Calculated properties

crystal & space group & system & functional & remark & result \\
\hline
W & Pm$\bar{3}$n & interstitial helium atom (He$_{i}$), another low site, He next to 4 W, 1.79 Å from the nearest ideal W site & DFT (r2SCAN) & - & Bader charge on He -0.19 e; volume of the He atom's Bader basin 3.3 Å3 \\
non-crystalline Sc$_2$O$_3$ & - & one He atom, at one cell's lowest site, centred 2.08 Å from the nearest atom of the undisturbed glass, closest contact He to O 2.51 Å, at rest & r²SCAN+rVV10 & a learned potential made the glass; bonds of the glass change & Bader charge on He -0.04 e; max. atomic displ. (host atoms) 0.98 Å; distortion energy of the glass matrix 0.10 eV; residual strain energy E$_{strain}$ after removing the gas 0.08 eV \\
SiC & P6$_3$mc & interstitial He atom at the (4,4) 4SSF on (0001), 4H polytype, Zhdanov numbers counted towards the Si face, charge 0 & r²SCAN (VASP) & - & Bader charge of He at the lowest-energy site near the middle of the fault -0.1 e; minimum He–Si separation, lowest-energy site near the fault center 2.010 Å \\
non-crystalline Na$_2$Si$_2$O$_5$ & - & one He atom, at one cell's bottleneck, in a ring of 1 Na, 5 Si and 6 O atoms, centred 1.51 Å from the nearest atom of the undisturbed glass, closest contact He to Na 2.01 Å, at the transition state & r²SCAN+rVV10 & a learned potential made the glass; the top is approximate, as no saddle converged & Bader charge on He -0.02 e; max. atomic displ. (host atoms) 0.69 Å; distortion energy of the glass matrix 0.25 eV \\